Computed values

Q: What does r²SCAN give for orthorhombic yttrium palladium silicide (Y2Pd2Si3) (Cmcm, #63)?
A: The mean Bader charge (Y) is 1.67 e, the mean Bader charge (Pd) is -0.82 e and the mean Bader charge (Si) is -0.57 e.

Q: What does r2SCAN+rVV10 shifted to the HSE06 gap give for CeSe4Cl6 (P-1)?
A: The refractive index at long wavelengths is 2.36, the electronic permittivity is 5.59, the refractive index at 589 nm is 2.88, the birefringence at long wavelengths is 0.625, the birefringence at 589 nm is 1.095 and the onset of direct absorption at 1 per μm is 2.35 eV.

Q: What does r2SCAN+rVV10 give for triclinic C28H24CoN4O10 (P-1, #2)?
A: The elastic constant (C11) is 26.7 GPa, the elastic constant (C12) is 11.1 GPa, the elastic constant (C13) is 27.0 GPa, the elastic constant (C22) is 27.7 GPa, the elastic constant (C23) is 18.2 GPa and the elastic constant (C33) is 72.3 GPa.

Task: estimate the r2SCAN+rVV10 result for tetragonal manganese gallium aluminum selenide (MnGaAlSe4) (I-4, #82).
Answer: calculated least direct gap 2.40 eV

Task: estimate the r2SCAN+rVV10 result for rhombohedral Ca2CuZn intermetallic (R3m, #160).
Answer: mean Bader charge (Ca) 1.06 e, mean Bader charge (Cu) -1.17 e and mean Bader charge (Zn) -0.95 e

Q: What does HSE06 give for BaAgPdF6 (P1)?
A: The calculated band gap is 2.73 eV.

Task: estimate the r²SCAN result for orthorhombic RbMnO4 (rubidium permanganate) (Pnma, #62).
Answer: nearest neighbours (Mn–O) 1.59 Å and nearest neighbours (Rb–O) 2.96 Å

Task: estimate the r²SCAN result for orthorhombic YZrAg intermetallic (Cmcm, #63).
Answer: mean Bader charge (Y) 1.46 e, mean Bader charge (Zr) 0.08 e and mean Bader charge (Ag) -1.55 e

Q: What does r²SCAN give for hexagonal BaSr2Ca6 intermetallic (P-6m2, #187)?
A: The electrons per atom (filled shells, Ba 5p) is 6.0 and the band centre from the Fermi level (filled shells, Ba 5p) is -14.34 eV.

Task: estimate the r2SCAN+U result for CaLa2Fe3O9 (Pnma).
Answer: electrons per atom (filled shells, La 5d) 1.2, band centre from the valence band top (filled shells, La 5d) -3.21 eV, electrons per atom (filled shells, La 4f) 0.2, band centre from the valence band top (filled shells, La 4f) -2.27 eV, electrons per atom (filled shells, Fe 3d) 5.6 and band centre from the valence band top (filled shells, Fe 3d) -5.73 eV

Q: What does r²SCAN give for Ca5Au2Ga2 (Cmce)?
A: The mean Bader basin volume (Ca) is 15.7 Å³, the mean Bader basin volume (Au) is 43.6 Å³ and the mean Bader basin volume (Ga) is 38.9 Å³.

Task: estimate the r2SCAN+rVV10 result for orthorhombic potassium protactinium sulfide (KPa2S5) (Immm, #71).
Answer: volume 24.8 Å³/atom

Task: estimate the r²SCAN result for tetragonal thulium nickel germanide (TmNi2Ge2) (I4/mmm, #139).
Answer: elastic constant (C11) 215 GPa, elastic constant (C12) 73.6 GPa, elastic constant (C13) 107 GPa, elastic constant (C33) 210 GPa, elastic constant (C44) 54.9 GPa and elastic constant (C66) 38.4 GPa

Experimentally, NpH3 (trigonal, P-3c1) has a density of 9.64 g/cm³.
Q: What does r²SCAN give for NpH3 (Cmc21)?
A: The shear modulus is 50.3 GPa, the Young's modulus is 119 GPa, the Poisson ratio is 0.19, the density is 9.67 g/cm³, the hydrostatic bulk modulus is 63.3 GPa and the universal anisotropy index is 0.82.

Q: What does HSE06 give for RbK3(O2)4 (I4/mmm)?
A: The sizes of the largest moments within atomic spheres (O) is 0.32 μB.

Task: estimate the r²SCAN result for rhombohedral barium strontium plutonium oxide (Ba3Sr3PuO8) (R-3m, #166).
Answer: calculated least direct gap 1.26 eV and calculated band gap with spin-orbit coupling 1.12 eV